Simulation summary

Ti-doped monoclinic Hf0.5Zr0.5O2 (P21/c) with 12.5% of cation sites substituted, stress-free, Hf14Zr14Ti4O64 SQS supercell, one configuration by PBEsol (remark: not checked against measurements) => ⟨ε∞⟩ 5.40
α-cristobalite SiO2(101) with 4.9 single silanols per nm², Hf atom (in C9H24HfN3; bonded to 3 N, and to 2 O of the surface) of the adsorbed product of the step O-H* + Hf(NEtMe)4 → O-Hf(NEtMe)3* + HNEtMe, coverage 0.61 per nm² by HSE06 ΔSCF on r²SCAN+rVV10 geometries (remark: its lab check passed, but had no case like this; its calibration, in a metal, may not carry over; the product may have lower forms; less sure for a transition metal in a compound) => Hf 4f7/2 core-level binding energy (CLBE, from the surface's pre-adsorption vacuum level, aligned to one measured peak) 20.92 eV
gas-phase reaction NbCp(CO)4 → NbCp(CO)3 + CO by a collision-limit estimate on r²SCAN-D4//PBE0-D3(BJ) with Lindemann falloff (remark: not checked against measurements; a ground state's spin is unsure; the products need a change of spin) => log10 of the upper-bound first-order rate constant (s⁻¹) at 300 °C under 100 Pa of N2 1.2
substrate-free ZrO2 film with a thickness of 8 cation layers, cut parallel to the (101) plane of the polar Pca21 crystal, bulk P along [001], HCl surface density of 3 per 37 Å² on each of the two faces by r²SCAN+rVV10 (remark: not checked against measurements; it may have no barrier to the lower form; only metastable) => effective coordination number (ECoN) of cation layer 1 from the positive polar face 6.2, effective coordination number (ECoN) of cation layer 2 from the positive polar face 6.5, effective coordination number (ECoN) of cation layer 3 from the positive polar face 6.3, effective coordination number (ECoN) of cation layer 4 from the positive polar face 6.4, effective coordination number (ECoN) of cation layer 5 from the positive polar face 6.6, effective coordination number (ECoN) of cation layer 6 from the positive polar face 6.2
Cu2O(100) with 5.6 bridging OH per nm² (a model of copper's native oxide), reaction O-H* + Hf(NMe2)4 → O-Hf(NMe2)3* + HNMe2 (Hf(NMe2)4 = tetrakis(dimethylamido)hafnium) at a full inhibitor layer of bis(dimethylamino)dimethylsilane (bound by SiMe2(NMe2)2 + H* → SiC4H12N* + C2H7N; 1.4 per nm²), less one molecule per cell,, 1.43 nm² cell by rev-vdW-DF2//r²SCAN+rVV10 (remark: not checked against measurements; the separated products may be too high) => reaction energy between isolated reactants and isolated products -1.58 eV
cubic SrTiO3 in Pm-3m, Ru on Sr's site by HSE06 (remark: less sure for a partly filled d or f shell; a charge may not be stable; the host's gap is unsure) => (-/0) CTL above the VBM 3.12 eV, (-/0) CTL below the CBM 0.21 eV, (2-/-) CTL above the VBM 3.29 eV, (2-/-) CTL below the CBM 0.04 eV
gas-phase reaction SnH3(iBu) → SnH3 + iBu by r²SCAN-D4//PBE0-D3(BJ) => enthalpy of bond dissociation at 298 K 246.1 kJ mol⁻¹
amorphous-phase AlN, reaction Al-N + H2O → Al-OH + H-N of one molecule with one Al-N bond, for one representative 1.87 Å Al–N bond, attacked Al coordinated by 4 N, leaving N by 3 Al, at 110° and 114° to the breaking bond by r²SCAN+rVV10 (remark: this method missed its lab check on reaction energies; a learned potential made the glass; other bonds change too; the search is unsure in glasses with a metal; the molecule falls apart with no barrier; the attacked bond doesn't fully break) => energy of reaction from the separated gas molecule and glass, negative when energetically favored -0.06 eV